Calculated properties

r2SCAN+rVV10 run on SbNSe (P21/c) finished: electron effective mass m* = 0.75 m_e
r2SCAN meta-GGA run on MoO3 (R3c) finished: electron effective mass m* = 1.60 m_e
r2SCAN meta-GGA run on La2Pr2O4Se3 (Amm2) finished: electron effective mass m* = 0.28 m_e
r2SCAN+rVV10 run on TlHfS2Cl (P21/m) finished: electron effective mass m* = 0.92 m_e
r2SCAN+rVV10 run on Cs2BaNp2S7 (I4/mmm) finished: electron effective mass m* = 15.00 m_e
r2SCAN meta-GGA run on YTiTaO6 (P-31c) finished: electron effective mass m* = 5.60 m_e
r2SCAN+rVV10 run on Cs3PdCl7 (P4/mbm) finished: electron effective mass m* = 5.80 m_e
r2SCAN+U+rVV10 run on Na2AgCrBr6 (R3) finished: electron effective mass m* = 1.50 m_e
r2SCAN+rVV10 run on Rb2NaInBr6 (I4/m) finished: electron effective mass m* = 0.49 m_e
r2SCAN meta-GGA run on K3Ce2NpN6 (C2/m) finished: electron effective mass m* = 32.00 m_e
r2SCAN meta-GGA run on YZr3F15 (C2/c) finished: electron effective mass m* = 9.60 m_e
r2SCAN meta-GGA run on Na4TcO5 (P-1) finished: electron effective mass m* = 14.00 m_e
r2SCAN meta-GGA run on LiBa2Al(CN2)4 (P212121) finished: electron effective mass m* = 2.20 m_e
r2SCAN+rVV10 run on Sr2CeNpP4 (P2/m) finished: electron effective mass m* = 22.00 m_e
r2SCAN meta-GGA run on FrGa(SO4)2 (P-3) finished: electron effective mass m* = 0.55 m_e
r2SCAN meta-GGA run on Sr3MgPtO6 (R-3c) finished: electron effective mass m* = 8.00 m_e
r2SCAN+U run on Ca2ScWO6 (P21/c) finished: electron effective mass m* = 1.10 m_e
r2SCAN+U run on RaCe2VO5 (Immm) finished: electron effective mass m* = 1.10 m_e
r2SCAN+rVV10 run on C9H16O4 (P-1) finished: electron effective mass m* = 12.00 m_e
r2SCAN+rVV10 run on Cs2ReO2Cl4 (I4/mmm) finished: electron effective mass m* = 14.00 m_e
r2SCAN+rVV10 run on TlPbPmBr6 (P-31c) finished: electron effective mass m* = 2.60 m_e
r2SCAN+rVV10 run on NaB3H8 (Pmn21) finished: electron effective mass m* = 1.90 m_e
r2SCAN+rVV10 run on Fr2AcAgCl6 (Fm-3m) finished: electron effective mass m* = 0.36 m_e
r2SCAN+rVV10 run on C16H17NO3S (P-1) finished: electron effective mass m* = 13.00 m_e